At the r²SCAN level, a Ni_i center in GaAs (neutral) shows a shortest Ni–As distance around Ni (×3) of 2.39 Å, a spring constant along the Ni–As axis for each of the 3 nearest As atoms of 3.2 eV/Å², a shortest Ni–Ga distance around Ni (×3) of 2.42 Å and a spring constant along the Ni–Ga axis for each of the 3 nearest Ga atoms of 2.7 eV/Å².